Calculated properties

V3SBr6Cl [Cm] was studied in r2SCAN+U+rVV10, where its electron occupation of the 3d subshell per vanadium atom equals 3.5, its occupied V 3d band centre relative to the VBM equals -1.89 eV, its electron occupation of the 3p subshell per sulfur atom equals 4.6, its occupied S 3p band centre relative to the VBM equals -2.26 eV, its electron occupation of the 4p subshell per bromine atom equals 5.4 and its occupied Br 4p band centre relative to the VBM equals -2.48 eV.
Rh2Ni3Fe3 [Pmmm] was studied in r²SCAN, where its plasma frequency ωp equals 5.59 eV, its vF,rms equals 4.78 ×10⁵ m/s, its ρ·λ equals 9.46 ×10⁻¹⁶ Ω m², its smallest principal plasma frequency equals 5.50 eV, its ωp,max equals 5.64 eV and its electrical resistivity times electron mean free path (ρ·λ) for transport along the best axis equals 8.71 ×10⁻¹⁶ Ω m².